First-principles data

* tetragonal Rb₂AuCl (P4/mmm, #123): HSE12s calculated smallest direct gap 2.796 eV
* Ba2OsO6 (P-3m1): DFT-HSE06 calculated smallest direct gap 2.285 eV